formula	space group	system	method	remark	E_surf with the bulk solid and H₂ molecules as reference states [J/m2]
3C-silicon carbide(110) surface	F-43m, no. 216	20.0-Å-thick slab passivated with hydrogen	AM05	doubtful: it includes the strain energy of another functional's geometry	-0.019
zincblende Si₀.₅Ge₀.₅(110) surface	-	7.9-Å-thick slab passivated with hydrogen	PW91	doubtful: it includes the strain energy of another functional's geometry	0.205
hexagonal-diamond germanium(0001) surface	-	6.6-Å-thick slab passivated with hydrogen	DFT-PBEsol	-	0.296
Si	C2/m	(001) surface, 11.1 Å film, hydrogen-capped	DFT-PBE	-	-0.031